Q: What does HSE06 ΔSCF on r²SCAN geometries give for an O atom (neighbours Ga at 1.84 Å (which has 4 O), Ga at 1.85 Å (4 O), Ga at 1.92 Å (5 O); 3.8 Å from the defect) at interstitial H (charge -1; as H on metal; nearest metals Ga at 1.6 Å, Ga at 2.6 Å, Ga at 2.7 Å, Ga at 2.8 Å and Zn at 2.9 Å) in a-GaZnO (Ga:Zn = 5:1) (remark: not checked against measurements; a learned potential made the glass; usually not the lowest form at this charge; without the cell's charged background, about 0.2 eV higher per unit of positive charge)?
A: The O 1s core-level shift (CLS) from the mean O binding energy in the pristine film is 0.83 eV.

Task: estimate the PBEsol ΔSCF on r²SCAN+rVV10 geometries result for an O atom (in F4HO2W; bonded to O and W) of the adsorbed product of the step O-WF5* + H2O2 → O-WF4(OOH)* + HF (earlier: WF6 binds at O-H and loses F as HF) on (101) face of alpha-cristobalite SiO2 carrying 4.9 hydroxyls per square nanometre as single silanols (surface coverage 0.61 nm⁻²) (remark: not checked against measurements; the product may have lower forms; less sure, as electrons probably drifted into a level that the hole pulls down).
Answer: O 1s CLS vs. gaseous H2O2 (O site bonded to H and O) -1.45 eV

Task: estimate the r²SCAN ΔSCF result for an O atom (neighbours Ga at 1.80 Å (which has 4 O), Ga at 1.89 Å (4 O), Zn at 2.14 Å (5 O)) in amorphous In-Ga-Zn oxide (In:Ga:Zn = 2:3:1) (defect-free, quenched sample 7) (remark: not checked against measurements; a learned potential made the glass).
Answer: O 1s core-level shift (CLS) from the mean O binding energy in the pristine film -0.44 eV

Q: What does HSE06 ΔSCF give for an O atom (bonded to 3 Hf at 2.02 to 2.08 Å; 2.7 Å from the defect's centre; 3.5 Å into the amorphous HfO2 from the interface) at an O vacancy (charge +2; 5.3 Å into the amorphous HfO2 from the interface) in a stack of HfO2/Si(001) stack (remark: atoms' shifts narrowly missed their lab check; one small model of the interface; includes a wider rearrangement of the stack; atoms move off their sites; the defect has rebonded away from its first site; not converged with the cell's size)?
A: The O 1s core-level shift (CLS) referenced to the same atom in the defect-free cell is 0.84 eV.

Q: What does r²SCAN ΔSCF on HSE06 geometries give for an O atom (bonded to 2 Si at 1.62 Å with an angle of 132°; 3.2 Å from the defect's centre; 3.0 Å into the amorphous SiO2 from the interface) at a Si dangling bond (backed by three Si, a model of the Pb1 centre) with added CH3 (charge 0; 0.5 Å into the amorphous SiO2 from the interface) in a stack of SiO2/Si(001) stack (remark: atoms' shifts narrowly missed their lab check; one small model of the interface)?
A: The O 1s core-level shift (CLS) referenced to the same atom in the defect-free cell is -0.02 eV.

Q: What does HSE06 ΔSCF on r²SCAN geometries give for an O atom (neighbours Ga at 1.86 Å (which has 4 O), Ga at 1.93 Å (5 O), In at 2.06 Å (5 O); 3.76 Å from the defect) at an O vacancy (charge 0; the missing O was bonded to 3 Ga; nearest metals Ga at 1.5 Å, Ga at 1.6 Å, Ga at 2.3 Å, In at 3.5 Å and Ga at 3.7 Å) in a-InGaO (In:Ga = 1:5) (remark: not checked against measurements; a learned potential made the glass)?
A: The O 1s core-level shift (CLS) from the mean O binding energy in the pristine film is -0.27 eV.

Q: What does r²SCAN ΔSCF give for an O atom (of a hydroxyl; neighbours Ga at 1.92 Å (which has 5 O), In at 2.08 Å (5 O); H at 0.980 Å; 0.98 Å from the defect) at interstitial H (charge +1; as a hydroxyl; nearest metals Zn at 2.3 Å, Ga at 2.5 Å, In at 2.6 Å, In at 3.4 Å and In at 3.4 Å) in non-crystalline In–Ga–Zn oxide with [In]:[Ga]:[Zn] = 4:1:1 (remark: a learned potential made the glass; includes a lasting rearrangement of the glass; without the cell's charged background, about 0.2 eV higher per unit of positive charge)?
A: The O 1s core-level shift (CLS) from the mean O binding energy in the pristine film is 1.61 eV.

Task: estimate the LAK ΔSCF on r²SCAN geometries result for an O atom (neighbours Ga at 2.08 Å (which has 6 O), In at 2.12 Å (6 O), Ga at 2.19 Å (5 O), In at 2.28 Å (6 O); 3.9 Å from the defect) at interstitial H (charge -1; as H on metal; nearest metals Ga at 1.7 Å, Ga at 1.9 Å, Ga at 2.8 Å, Ga at 2.9 Å and In at 3.3 Å) in non-crystalline In–Ga–Zn oxide with [In]:[Ga]:[Zn] = 3:2:1 (remark: not checked against measurements; a learned potential made the glass; usually not the lowest form at this charge; without the cell's charged background, about 0.2 eV higher per unit of positive charge).
Answer: O 1s core-level shift (CLS) from the mean O binding energy in the pristine film -0.69 eV

Task: estimate the RPBE ΔSCF on r²SCAN+rVV10 geometries result for an O atom (bonded to H and C, and to Pt of the surface) of intact adsorbed MeOH on bare Pt(111) (coverage 0.94 per nm²) (remark: not checked against measurements).
Answer: core-level O 1s binding-energy shift (relative to O bonded to H and C in gaseous MeOH, after adding the adsorbate-free surface's work function) -1.00 eV

Q: What does PBEsol ΔSCF on HSE06 geometries give for an O atom (bonded to 4 Ga at 1.97 to 2.14 Å; 0.2 Å from the defect's centre; 1.6 Å into the GaN from the interface at the Ga face (0001) of GaN) at an N vacancy (charge +3; 1.5 Å into the GaN from the interface at the Ga face (0001) of GaN) in a stack of Al2O3/GaN(0001) (remark: atoms' shifts narrowly missed their lab check; one small model of the interface; the glass has partly ordered; includes a wider rearrangement of the stack; atoms move off their sites)?
A: The O 1s core-level shift (CLS) referenced to the same atom in the defect-free cell is 1.12 eV, the O 1s binding-energy shift excluding final-state screening, vs. the same atom with no defect is 2.12 eV and the final-state (screening) contribution to the O 1s binding energy shift relative to the same atom in the defect-free structure is -1.00 eV.

Q: What does HSE06 ΔSCF on r²SCAN geometries give for a random atom in amorphous Ga2O3 (defect-free) (remark: not checked against measurements; a learned potential made the glass)?
A: The O 1s core-level shift (CLS) averaged over 64 sites and referenced to the mean O binding energy in the defect-free film is -0.05 eV, the O 1s core-level binding energy shift relative to the O average in the defect-free film (minimum over 64 sites) is -1.11 eV, the XPS binding-energy shift of O 1s from the oxygen average in the defect-free film (highest value among 64 sites) is 0.96 eV, the 1σ spread of the O 1s core-level binding-energy shift over 64 sites is 0.50 eV, the mean O 1s core-level binding-energy shift over the 3 sites bonded to 2 Ga (relative to the O mean in the defect-free film) is -0.77 eV and the mean O 1s core-level binding-energy shift over the 56 sites bonded to 3 Ga (relative to the O mean in the defect-free film) is -0.01 eV.

Q: What does PBEsol ΔSCF on HSE06 geometries give for an O atom (bonded to 3 Al at 1.78 to 2.06 Å; 2.2 Å from the defect's centre; 5.4 Å into the amorphous Al2O3 from the other interface) at interstitial H (charge +1; 4.2 Å into the amorphous Al2O3 from the interface) in a stack of amorphous Al2O3 on bixbyite In2O3(001) (remark: atoms' shifts narrowly missed their lab check; one small model of the interface; includes a wider rearrangement of the stack; includes this model's interface dipole)?
A: The core-level O 1s binding-energy shift (relative to the mean line inside the bixbyite In2O3 without the defect) is 1.43 eV, the initial-state part of the O 1s shift (relative to the mean line inside the bixbyite In2O3 without the defect) is 0.12 eV and the final-state (screening) part of the O 1s shift (relative to the mean line inside the bixbyite In2O3 without the defect) is 1.31 eV.

Task: estimate the r²SCAN ΔSCF on r²SCAN+rVV10 geometries result for an O atom (in C6H5CoO; bonded to C) of the adsorbed product of the step CoCp(CO)2 → Co(C5H5)(CO)* + CO* on bare Cu(111) (coverage 1.14 per nm²) (remark: not checked against measurements; not fully relaxed in its magnetic state; the product may have lower forms).
Answer: EB(O 1s) plus adsorbate-free surface work function, minus EB of O bonded to C in gaseous CoCp(CO)2 -2.61 eV, initial-state part of the O 1s shift (relative to O bonded to C in gaseous CoCp(CO)2, after adding the adsorbate-free surface's work function) 0.25 eV and final-state (screening) part of the O 1s shift (relative to O bonded to C in gaseous CoCp(CO)2, after adding the adsorbate-free surface's work function) -2.86 eV

Q: What does HSE06 ΔSCF give for an O atom (bonded to 1 Si at 1.61 Å, 1 Zr at 2.16 Å and 1 Hf at 2.60 Å; 3.0 Å from the defect's centre; 0.3 Å into the amorphous SiO2 from the interface) at an O vacancy with added Cl (charge -1; 0.6 Å into the orthorhombic Hf0.5Zr0.5O2 from the interface) in a stack of o-phase Hf0.5Zr0.5O2(100) on an amorphous SiO2 layer (remark: atoms' shifts narrowly missed their lab check; one small model of the interface; the alloy is an ordered stand-in)?
A: The O 1s core-level shift (CLS) referenced to the same atom in the defect-free cell is -0.55 eV.

Task: estimate the r²SCAN ΔSCF result for an O atom (neighbours Zn at 2.05 Å (which has 4 O), In at 2.09 Å (5 O), In at 2.22 Å (6 O), In at 2.22 Å (6 O); 3.5 Å from the defect) at an O vacancy holding one H (charge -1; as H on metal; the missing O was bonded to 2 In and 1 Zn; nearest metals In at 1.4 Å, In at 2.0 Å, Zn at 3.1 Å, Zn at 3.2 Å and In at 3.7 Å) in amorphous In-Zn oxide (In:Zn = 2:1) (remark: not checked against measurements; a learned potential made the glass; metals trap two of the electrons, and in HSE06 such forms are almost never as stable as charge +1; includes a lasting rearrangement of the glass; without the cell's charged background, about 0.2 eV higher per unit of positive charge).
Answer: O 1s core-level shift (CLS) from the mean O binding energy in the pristine film 0.09 eV

Task: estimate the LAK ΔSCF on r²SCAN geometries result for an O atom (of a hydroxyl; neighbours In at 2.20 Å (which has 6 O), In at 2.26 Å (3 O), In at 2.44 Å (6 O); H at 0.973 Å; 0.97 Å from the defect) at interstitial H (charge -1; as a hydroxyl; nearest metals In at 2.6 Å, In at 2.7 Å, In at 2.8 Å, In at 3.5 Å and In at 3.6 Å) in a-In2O3 (remark: a learned potential made the glass; the structure isn't a minimum in HSE06; it may ionize in a larger cell; metals trap two of the electrons, and in HSE06 such forms are almost never as stable as charge +1; includes a lasting rearrangement of the glass; without the cell's charged background, about 0.2 eV higher per unit of positive charge).
Answer: O 1s core-level shift (CLS) from the mean O binding energy in the pristine film 2.05 eV

Q: What does r²SCAN ΔSCF give for an O atom (bonded to 2 Hf at 2.00 to 2.07 Å and 1 Mo at 2.20 Å; 2.8 Å from the defect's centre; 2.0 Å into the monoclinic HfO2(010) from the electrode's outer plane) at Si on Mo's site (0.4 Å into the electrode from the electrode's outer plane) in a stack of monoclinic HfO2(010) sandwiched between Mo(110) electrodes with 5.6 additional O atoms/nm² (remark: atoms' shifts narrowly missed their lab check; one small model of the interface; includes a wider rearrangement of the stack)?
A: The O 1s core-level shift (CLS) referenced to the same atom in the defect-free cell is -0.30 eV.

Task: estimate the r²SCAN ΔSCF on r²SCAN+rVV10 geometries result for an O atom (bonded to 3 Al of the surface) of reacted N2O (split into N2 (with no bond to the surface) and O (on Al)) on bare Al(111) (coverage 0.91 per nm²) (remark: not checked against measurements; other products may be lower).
Answer: ΔBE(O 1s) vs. O bonded to N in N2O(g) (adsorbate-free surface work function Φ added) -6.82 eV, O 1s BE shift, initial-state part (adsorbate-free surface WF added, reference: O bonded to N in gas-phase N2O) -2.45 eV and electronic relaxation part of the work-function-corrected oxygen 1s XPS shift vs. O attached to N in N2O vapour (Φ of the adsorbate-free surface added) -4.37 eV

Q: What does LAK ΔSCF on r²SCAN geometries give for an O atom (neighbours Ga at 1.87 Å (which has 5 O), Zn at 1.95 Å (4 O), In at 2.03 Å (5 O); 2.87 Å from the defect) at interstitial H (charge -1; as H on metal; nearest metals Zn at 1.5 Å, Zn at 1.8 Å, Zn at 1.9 Å, Zn at 2.9 Å and Zn at 3.4 Å) in amorphous In-Ga-Zn oxide (In:Ga:Zn = 2:1:3) (remark: not checked against measurements; a learned potential made the glass; usually not the lowest form at this charge; includes a lasting rearrangement of the glass; without the cell's charged background, about 0.2 eV higher per unit of positive charge)?
A: The O 1s core-level shift (CLS) from the mean O binding energy in the pristine film is -0.47 eV.

Q: What does HSE06 ΔSCF on r²SCAN+rVV10 geometries give for an O atom (bonded to H and C, and to La of the surface; donating an H bond to O) of intact adsorbed iPrOH on unfunctionalized (0001) face of hexagonal La2O3 (surface coverage 0.83 nm⁻²) (remark: its lab check passed, but had no case like this; the substrate's O line converged slowly; a little less sure, as it converged slowly)?
A: The O 1s relative binding energy (substrate line set to zero) is 3.62 eV.

Task: estimate the PBEsol ΔSCF on HSE06 geometries result for an O atom (bonded to 3 Si at 1.76 to 1.79 Å; 4.5 Å from the defect's centre; 5.4 Å into the amorphous SiO2 from the interface at the Si face (0001) of 4H-SiC) at an O vacancy (charge +2; 2.3 Å into the amorphous SiO2 from the interface at the C face (000-1) of 4H-SiC) in a stack of nitrided SiO2/4H-SiC (polar faces) (remark: atoms' shifts narrowly missed their lab check; one small model of the interface; not converged with the cell's size).
Answer: O 1s core-level shift (CLS) referenced to the same atom in the defect-free cell 3.36 eV and O 1s binding-energy shift excluding final-state screening, vs. the same atom with no defect 3.77 eV

Task: estimate the HSE06 ΔSCF on r²SCAN geometries result for an O atom (neighbours Ga at 1.84 Å (which has 4 O), Ga at 1.86 Å (4 O), Ga at 1.89 Å (5 O)) in amorphous Ga-Zn oxide (Ga:Zn = 2:1) (defect-free, quenched sample 3) (remark: not checked against measurements; a learned potential made the glass).
Answer: O 1s core-level shift (CLS) from the mean O binding energy in the pristine film 0.43 eV

Task: estimate the r²SCAN ΔSCF result for a pair made of magnesium at the hafnium position and silicon at the hafnium position (Mg_Hf–Si_Hf) in ordered Hf0.5Zr0.5O2 (space group Pc, #7) (polar orthorhombic phase, Hf and Zr in alternate (001) planes, charge -2, atom: O with 1 Si at 1.69 Å, 2 Zr at 2.15 to 2.33 Å and 1 Mg at 2.19 Å, 1.7 Å from the defect) (remark: such values missed their lab check).
Answer: O 1s core-level shift relative to the same site in the perfect crystal 1.06 eV, O 1s XPS chemical shift vs. the mean of all oxygen sites in the defect-free crystal 0.84 eV, O 1s BE shift due to initial-state effects, relative to the same lattice site in the pristine bulk 0.50 eV and final-state term of the O 1s CLS (referenced to the equivalent site in the defect-free bulk) 0.56 eV

Task: estimate the r²SCAN ΔSCF on r²SCAN+rVV10 geometries result for an O atom (in C4H12O4Ti; bonded to C and Ti; O-C 1.40 Å, O-Ti 1.81 Å; one of 2 alike) of reacted Ti(OMe)4 (turned into C4H12ClO4Ti (with Cl from the slab, on Si)) on Si(100)-(2×1), with one Cl on each dimer atom (coverage 0.85 per nm²) (remark: not checked against measurements; other products may be lower).
Answer: core-level O 1s binding-energy shift (relative to O bonded to C and Ti in gaseous Ti(OMe)4) -0.40 eV, initial-state part of the O 1s shift (relative to O bonded to C and Ti in gaseous Ti(OMe)4) 1.03 eV and final-state (screening) part of the O 1s shift (relative to O bonded to C and Ti in gaseous Ti(OMe)4) -1.43 eV

Q: What does r²SCAN ΔSCF on HSE06 geometries give for an O atom (bonded to 2 Si at 1.63 to 1.64 Å with an angle of 143°; 4.3 Å from the defect's centre; 0.6 Å into the amorphous SiO2 from the Si0.75Ge0.25/SiO2 interface at the channel's upper face) at a Si vacancy with added H (charge 0; spin moment 1 μB; 2.7 Å into the Si0.75Ge0.25 from the Si0.75Ge0.25/SiO2 interface at the channel's upper face) in a stack of HfO2/SiO2 on Si0.75Ge0.25(001) pseudomorphically strained to Si (remark: atoms' shifts narrowly missed their lab check; one small model of the interface; the alloy is an ordered stand-in; the mean of any spin-split line)?
A: The O 1s XPS chemical shift from the mean line inside the amorphous SiO2 on the top face of the channel in the defect-free stack is -0.68 eV.

Q: What does r²SCAN ΔSCF give for a pair made of lanthanum at the aluminum position and silicon at the aluminum position (La_Al–Si_Al) in corundum (Al2O3) (charge -1, atom: O with 1 Si at 1.69 Å, 2 Al at 1.87 to 2.01 Å and 1 La at 2.42 Å, 1.7 Å from the defect) (remark: such values missed their lab check)?
A: The binding-energy shift of the O 1s photoemission peak from its position in the defect-free material is -0.02 eV, the initial-state term of ΔEB(O 1s) (defective minus perfect crystal) is 0.26 eV and the final-state contribution to the O 1s core-level shift relative to the perfect crystal is -0.28 eV.

Task: estimate the HSE06 ΔSCF result for an O atom (bonded to 1 H at 0.96 Å and 2 Hf at 2.00 to 2.33 Å; bonded to the added H; 2.9 Å into the amorphous HfO2 from the SiO2/HfO2 interface nearest the channel's lower face) at interstitial H (charge +1; 2.4 Å into the amorphous HfO2 from the SiO2/HfO2 interface nearest the channel's lower face) in a stack of HfO2/SiO2 gate stack on Si(110) (remark: atoms' shifts narrowly missed their lab check; one small model of the interface; includes this model's interface dipole).
Answer: O 1s XPS chemical shift from the mean line inside the amorphous SiO2 on the top face of the channel in the defect-free stack -0.26 eV

Task: estimate the PBEsol ΔSCF on r²SCAN+rVV10 geometries result for an O atom (in C4H10O2P; bonded to P, and to W of the surface; accepting an H bond from O) of reacted BuPO3H2 (split into C4H10O2P (on W) and OH (on W)) on bare W(110) (coverage 0.67 per nm²) (remark: not checked against measurements; other products may be lower).
Answer: core-level O 1s binding-energy shift (relative to O bonded to P in gaseous BuPO3H2, after adding the adsorbate-free surface's work function) -0.80 eV

Task: estimate the r²SCAN ΔSCF result for the O atom (of those within 4 Å) whose 1s level changes most at an O vacancy holding one H (charge +1) in non-crystalline In–Ga–Zn oxide with [In]:[Ga]:[Zn] = 1:1:2 (remark: not checked against measurements; a learned potential made the glass; without the cell's charged background, about 0.2 eV higher per unit of positive charge; some sites include a lasting rearrangement of the glass).
Answer: site-averaged O 1s CLS in 1 In + 1 Ga + 2 Zn coordination (5 sites, site BE minus mean O BE in the defect-free film) 0.37 eV

Task: estimate the HSE06 ΔSCF result for an O atom (bonded to 1 Ga at 1.85 Å, 1 Zn at 2.02 Å and 2 In at 2.25 to 2.27 Å; 2.3 Å from the defect's centre; 3.2 Å into the amorphous InGaZn4O7 from the interface) at a Zn vacancy with added H (charge -1; 1.4 Å into the amorphous InGaZn4O7 from the interface) in a stack of amorphous InGaZn4O7 capped with amorphous HfO2 (remark: atoms' shifts narrowly missed their lab check; one small model of the interface; includes a wider rearrangement of the stack; the passivant doesn't stay bonded at the defect).
Answer: O 1s core-level shift (CLS) referenced to the same atom in the defect-free cell 0.06 eV

Task: estimate the r²SCAN ΔSCF result for an O atom (bonded to 2 Al at 1.77 to 1.87 Å and 1 W at 2.53 Å; bonded to the added W; 4.6 Å into the amorphous Al2O3 from the electrode's outer plane) at W on Al's site (2.4 Å into the amorphous Al2O3 from the electrode's outer plane) in a stack of amorphous Al2O3 between W(110) electrodes with 6.2 more O per nm² (remark: atoms' shifts narrowly missed their lab check; one small model of the interface; the stack has a lower, rebuilt form; includes a wider rearrangement of the stack; the shift's zero is unsure by a few tenths of an eV).
Answer: O 1s BE shift (reference: mean peak position in defect-free amorphous Al2O3, 3–5.5 Å from the metal) -2.14 eV

Task: estimate the LAK ΔSCF on r²SCAN geometries result for an O atom (neighbours In at 2.09 Å (which has 6 O), In at 2.12 Å (3 O), In at 2.17 Å (6 O); 3.52 Å from the defect) at an O vacancy with one H 2.7 Å away (charge -1; as H on metal; the missing O was bonded to 2 In and 2 Zn; the metals nearest to the vacant site are In at 1.7 Å, Zn at 1.9 Å, In at 2.0 Å, Zn at 2.7 Å and Ga at 3.6 Å) in non-crystalline In–Ga–Zn oxide with [In]:[Ga]:[Zn] = 5:1:6 (remark: not checked against measurements; a learned potential made the glass; it may ionize in a larger cell; metals trap two of the electrons, and in HSE06 such forms are almost never as stable as charge +1; without the cell's charged background, about 0.2 eV higher per unit of positive charge).
Answer: O 1s core-level shift (CLS) from the mean O binding energy in the pristine film -1.12 eV